Computed values

Calculations on the (01$\bar{1}$2) surface plane of CsTiWO$_{4}$(AsO$_{4}$) (P3) with DFT-r2SCAN yield a surface energy per unit area of 0.39 J/m2.

Calculations on the RhPdAl$_{2}$ (1 1 1) surface (Fm$\bar{3}$m) with DFT-PBEsol yield a surface energy per unit area of 1.72 J/m2.

Calculations on the TlYTe$_{4}$ (1 0 0) surface (P4/mcc) with r2SCAN+rVV10 yield a surface energy per unit area of 0.50 J/m2.

Calculations on the LiGe$_{2}$Br$_{5}$ (1 0 0) surface (C2/m) with r2SCAN+rVV10 yield a surface energy per unit area of 0.12 J/m2.

Calculations on the KBaCu$_{2}$Sb$_{2}$ (10$\bar{1}$2) surface (P$\bar{3}$m1) with r2SCAN+rVV10 yield a surface energy per unit area of 0.66 J/m2.

Calculations on the (011) surface of SnGeSeS (P21/m) with r2SCAN+rVV10 yield a surface energy per unit area of 0.38 J/m2.

With r2SCAN+rVV10, we obtain for the SiPF$_{7}$ (1 1 $\bar{1}$) surface (P1) a surface energy per unit area of 0.13 J/m2.

Calculations on the TlAg$_{4}$In$_{3}$S$_{8}$ (0 0 1) surface (P$\bar{4}$m2) with r2SCAN+rVV10 yield a surface energy per unit area of 0.40 J/m2.